{"formula": "disordered RuO2 layer on Ru(0001), with 3.8 OH per nm² (a model of ruthenium's native oxide)", "case": "reaction BuPO3H2 → O2P(OH)Bu* + H* (by O-H scission; BuPO3H2 = butylphosphonic acid), surface cell area 1.57 nm²", "xc": "rev-vdW-DF2//r2SCAN+rVV10", "remark": "r2SCAN+rVV10 missed its lab check on barriers; a lower path may exist; a lower, reacted state exists; a structure isn't fully relaxed; its electronic state is in doubt; one patch of a glass that a learned potential made", "activation barrier from the adsorbed state [eV]": 0.23}
{"formula": "(10-10)-oriented β-Si3N4 with HF adsorbed on its bare surface to an areal density of 6.8 nm⁻²", "case": "1.32 nm² supercell", "xc": "r2SCAN+rVV10", "remark": "a rebuilt layer, which a real surface needn't reach", "ΔE_vac vs. the unmodified surface (referenced to the potential deep in the slab) [eV]": -0.64}